Computed values

When a trivalent silicon defect bonded to three oxygen atoms near the SiO₂/Si(001) interface in model 2 (2.6 Å into the amorphous SiO2 from interface 1, total charge 0, reaction: Si• + H2 → Si-H + H) is calculated with DFT-r2SCAN (remark: one path at one site in one model; the reactants have a lower arrangement; the products have a lower arrangement; only H's modes are counted; the same calculation in HSE06 missed its lab check), the ZPE(TS) − ZPE(initial state), H isotope is -0.121 eV, the ΔE_ZPE‡ (forward, D) is -0.086 eV, the ZPE(transition state) − ZPE(final state) for hydrogen is -0.044 eV, the ΔE_ZPE,rev (D) is -0.031 eV, the ΔE_ZPE (reaction, H) is -0.078 eV and the ZPE correction to ΔE_rxn with D in place of H is -0.055 eV.
We ran DFT-r2SCAN on a regular C-C bond near the SiO₂/4H-SiC interface (polar faces, model 4) (1.1 Å into the 4H-SiC from interface 1, the Si face, (0001), of 4H-SiC against SiO2, total charge 0, reaction: C-C + H2 → C-H + H-C) (remark: one path at one site in one model; only H's modes are counted; not checked against measurements) and found that its ZPE(TS) − ZPE(initial state), H isotope is 0.014 eV, its ΔE_ZPE‡ (forward, D) is 0.010 eV, its ZPE(transition state) − ZPE(final state) for hydrogen is -0.232 eV, its ΔE_ZPE,rev (D) is -0.164 eV, its ΔE_ZPE (reaction, H) is 0.247 eV and its ZPE correction to ΔE_rxn with D in place of H is 0.175 eV.
When an O vacancy near the interface of amorphous Al2O3 on amorphous InGaZnO4 (5.1 Å into the amorphous Al2O3 from interface 2, total charge 0, reaction: the O vacancy + H2 → 2 H on its cations) is calculated with DFT-r2SCAN (remark: one path at one site in one model; only H's modes are counted; not checked against measurements), the ZPE(TS) − ZPE(initial state), H isotope is -0.066 eV, the ΔE_ZPE‡ (forward, D) is -0.046 eV, the ZPE(transition state) − ZPE(final state) for hydrogen is -0.083 eV, the ΔE_ZPE,rev (D) is -0.059 eV, the ΔE_ZPE (reaction, H) is 0.018 eV and the ZPE correction to ΔE_rxn with D in place of H is 0.013 eV.